First-principles data

Experimentally, KN3 (I4/mcm) has an electronic permittivity of 2.3 and a size of the birefringence of 0.14 (at 589 nm, approximate value). KN₃ (P4/mmm) was studied in DFT-PBEsol, where its frequency of the lowest Γ-point optical mode (negative values denote imaginary frequencies) equals 86.60 cm^-1, its ε∞ (isotropic average) equals 2.488, its polarization-averaged long-wavelength refractive index equals 1.577 and its double refraction (ne − no) equals 0.423. CuPdTi₆ (Pm3̄) was studied in DFT-PBEsol, where its frequency of the lowest Γ-point optical mode (negative values denote imaginary frequencies) equals 142.6 cm^-1, its electron-phonon coupling strength λ equals 0.694 and its mean free path of electrons at 300 K equals 1.853 nm. Within PET-OMAD-S (machine-learned potential), AlN₃Sc₂ (C2/m) (at the lattice parameters of Sc₂GaN₃) is found to have a frequency of the lowest Γ-point optical mode (negative values denote imaginary frequencies) of 108.4 cm^-1. Within DFT-r2SCAN, kesterite Cu₂GeS₄Zn (I4̄) is found to have a frequency of the lowest Γ-point optical mode (negative values denote imaginary frequencies) of 80.75 cm^-1, an average κL at 300 K of 8.465 W/m·K, a phonon thermal conductivity perpendicular to the c-axis at 300 K of 8.361 W/m·K, a c-axis component of the lattice thermal conductivity tensor at 300 K of 8.673 W/m·K and a Tr(κL)/3 at 300 K with zero isotopic mass variance of 8.549 W/m·K. Within DFT-PBEsol, Al₂In₂PSb₃ (P3m1) is found to have a frequency of the lowest Γ-point optical mode (negative values denote imaginary frequencies) of 30.61 cm^-1. BaGa₃In (I4̄m2) was studied in DFT-HSE06, where its frequency of the lowest Γ-point optical mode (negative values denote imaginary frequencies) equals 30.27 cm^-1. Sr2Mn2OTe2F2 (I4/mmm) was studied in DFT-HSE06, where its frequency of the lowest Γ-point optical mode (negative values denote imaginary frequencies) equals 71.71 cm^-1. Al₂Ga₃NSb₄ (R3m) was studied in PET-OMAD-S (machine-learned potential), where its frequency of the lowest Γ-point optical mode (negative values denote imaginary frequencies) equals -74.59 cm^-1. Within r2SCAN+D3(BJ), BiSSbTe₂ (P2/m) is found to have a frequency of the lowest Γ-point optical mode (negative values denote imaginary frequencies) of 38.71 cm^-1. Within DFT-r2SCAN, Ag₂MgSn (P4/mmm) is found to have a frequency of the lowest Γ-point optical mode (negative values denote imaginary frequencies) of 70.27 cm^-1, a phonon-limited basal-plane resistivity at 300 K of 7.672 uOhm cm, a c-axis ρe-ph at 300 K of 6.884 uOhm cm, an electron-phonon coupling strength λ of 0.369 and a mean free path of electrons at 300 K of 14.83 nm. GaMnSi (I4/mmm) ((001) in-plane biaxial strain of +1%) was studied in DFT-r2SCAN, where its frequency of the lowest Γ-point optical mode (negative values denote imaginary frequencies) equals 90.00 cm^-1. Within DFT-PBEsol, CaPt2P4 (I4/mmm) is found to have a frequency of the lowest Γ-point optical mode (negative values denote imaginary frequencies) of 33.19 cm^-1. Within PET-OMat-S (machine-learned potential), Pt4SiP (R-3m) is found to have a frequency of the lowest Γ-point optical mode (negative values denote imaginary frequencies) of 78.32 cm^-1. Within DFT-r2SCAN, CsRb3TeHI (Imm2) is found to have a frequency of the lowest Γ-point optical mode (negative values denote imaginary frequencies) of 31.13 cm^-1, an ε∞ (isotropic average) of 3.188 and a polarization-averaged long-wavelength refractive index of 1.786. Within DFT-r2SCAN, BeCd₂Te₄Zn (R3m) ((0001) in-plane biaxial strain of +2%) is found to have a frequency of the lowest Γ-point optical mode (negative values denote imaginary frequencies) of 27.27 cm^-1. Al₇NP₆ (I4̄m2) (at the lattice parameters of Ga₇NP₆) was studied in DFT-r2SCAN, where its frequency of the lowest Γ-point optical mode (negative values denote imaginary frequencies) equals 84.15 cm^-1.